{"compound": "rhombohedral Bi2Se3", "space_group": "R-3m", "system": "Ta(i) defect", "method": "HSE06", "remark": "a lower state may be missing; spin-orbit coupling matters here, and is left out; less sure for a partly filled d or f shell; an unsure finite-size correction; this method missed its lab check", "E(5+/4+) - E_VBM [eV]": 0.48, "E_CBM - E(5+/4+) [eV]": 0.36}
{"compound": "C adatom overlayer on Ir(100)", "system": "supercell area of 1.19 nm²", "method": "optB88-vdW//rev-vdW-DF2", "remark": "the surface itself rearranges; lies above a mixture of thinner and denser layers in rev-vdW-DF2; may be far too high, as forms that rebuild the surface were set aside", "E_form per adsorbate (mean, 13.4 nm⁻², reference states CH4(g), H2(g)) [eV]": 1.85}
{"compound": "hydroxylated monoclinic ZrO2(-111), with 4.5 bridging OH per nm²", "system": "reaction O-Zr(NMe2)3* → O-ZrH(NMe2)2* + MeN=CH2 (β-hydride elimination; following O-H* + Zr(NMe2)4 → O-Zr(NMe2)3* + HNMe2; the grafted Zr is bonded to two O of the surface), cell area 1.33 nm²", "method": "r²SCAN+rVV10", "remark": "not checked against measurements", "reaction barrier [eV]": 1.87, "activation barrier for the reverse reaction, starting from the adsorbed products [eV]": 0.18, "maximum rise in energy from any state to a later one on the full reaction and desorption profile [eV]": 2.54}
{"compound": "Ge dangling bond bonded to two Si atoms and one Ge atom near the interface between SiO2 and fully relaxed Si0.5Ge0.5(001)", "system": "1.4 Å into the Si0.5Ge0.5 from interface 1, total charge 0, reaction: Ge• + H2O → Ge-OH + H", "method": "r²SCAN + harmonic transition-state theory", "remark": "one path at one site in one model; the released atom ends up bonded, not free; more than one step, with one saddle converged; only H's modes are counted; no tunnelling; not checked against measurements", "ratio of forward rate constants for H and D, kf(H)/kf(D), at 125 °C": 7.0, "ratio of forward rate constants for H and D, kf(H)/kf(D), at 400 °C": 3.2, "kr,H/kr,D at 125 °C": 2.6, "kr,H/kr,D at 400 °C": 1.8}
{"compound": "AlN", "system": "(O(N)–C(N)) defect complex, charge -1, spin 1/2, about Cs symmetry, nucleus: Al with 4 N at 1.89 to 1.93 Å, 2.94 Å from the atom with the most spin", "method": "PBEsol on HSE06 geometries", "remark": "this charge is never the stable one; the isotropic part lacks core polarization", "²⁷Al isotropic hyperfine coupling constant [MHz]": -4.23, "axial part b of the aluminum-27 hyperfine interaction (A∥ = A_iso + 2b) [MHz]": 2.66}
{"compound": "β-CSi", "system": "Fe(Si) defect, 3C polytype, charge -1, spin 5/2, about Td symmetry, nucleus: Si with 4 C at 1.88 to 1.89 Å, 4.35 Å from the atom with the most spin, mean of 6 alike", "method": "DD-PBE0 on HSE06 geometries", "remark": "the isotropic part lacks core polarization", "²⁹Si Fermi contact term [MHz]": -0.17, "A_dip(²⁹Si) (A∥ = A_iso + 2A_dip) [MHz]": -0.18}
{"compound": "Mo", "space_group": "Im-3m", "system": "ordered alloy with tellurium at a site fraction x = 1/16 on the molybdenum sublattice, neutral Mo15Te supercell, space group Pm-3m, uniaxial tension along [100], transverse stresses relaxed", "method": "r2SCAN", "transverse strain along [010] at 13.4% tensile strain [%]": -4.0, "transverse strain along [010] at 15% tensile strain [%]": -4.6, "transverse strain along [010] at 17.5% tensile strain [%]": -5.7}
{"compound": "amorphous In-Ga-Zn-O (In:Ga:Zn = 5:1:6)", "system": "O atom (bonded to 1 In and 2 Zn; to 2 In and 2 Zn without the defect; 3.73 Å from the defect) at interstitial H (charge +1; as a hydroxyl; nearest metals In at 2.6 Å, In at 2.6 Å, Zn at 2.7 Å, Zn at 2.7 Å and In at 3.0 Å)", "method": "LAK on r²SCAN geometries", "remark": "such values missed their lab check; a learned potential made the glass", "nuclear quadrupole coupling constant C_Q of ¹⁷O [MHz]": 5.62}
{"compound": "Cl-terminated Si(111) (initially one Cl per surface Si) with 2.6 Cl atoms per nm² replaced by F", "system": "recoil ejection of F from the surface, F atom 0.45 Å below the topmost atom, with 1 F-Si bond to the surface, 6.708 eV recoil along the outward surface normal, 1.15 nm² cell, 0 K, single trajectory", "method": "r²SCAN molecular dynamics", "attractive force drawing F back to the surface after 6.86 fs [eV/Å]": 4.15, "attractive force drawing F back to the surface after 15.3 fs [eV/Å]": 3.05, "attractive force drawing F back to the surface after 24.26 fs [eV/Å]": 2.21, "attractive force drawing F back to the surface after 38.11 fs [eV/Å]": 0.98, "attractive force drawing F back to the surface after 55.44 fs [eV/Å]": 0.30}
{"compound": "SiO2(101) surface in the α-cristobalite phase with a silanol number of 4.9 OH/nm² (single silanols)", "system": "etch step (*O)3Si(SH) + H2O(g) → (*O)2Si(OH)(SH) + *OH (H2O breaking the Si-O back bond), cell area 1.63 nm²", "method": "HSE06-D3(BJ)//r²SCAN+rVV10 with a ωB97M-V cluster correction", "remark": "r2SCAN+rVV10 missed its lab check on barriers", "intrinsic activation barrier (referenced to the adsorbed reactants) [eV]": 2.05}
{"compound": "neutral 180° domain wall in SnS-type monolayer SnGeSe2 with Ge and Se on top and Sn and Se at the bottom", "system": "started on a row with a lower metal, two walls per 6 cells", "method": "PBEsol", "remark": "not checked against measurements; the wall may be at a saddle, and functionals differ widely", "domain-wall energy per unit length (negative when stripes are favoured) [meV/Å]": 27.28, "maximum polar displacement between domain walls normalized to the single-domain value": 0.93}
{"compound": "Cu", "space_group": "Fm-3m", "system": "substitutional Sc on the Cu site at the 1/2⟨110⟩ 60° dislocation, dislocation with b = 1/2⟨110⟩ lying along ⟨110⟩ in the (111) slip plane, defect–image distance 7.6 Å along the line", "method": "r²SCAN on PBEsol geometries", "remark": "this method missed its lab check", "defect–dislocation binding energy, positive for attraction [eV]": 0.49}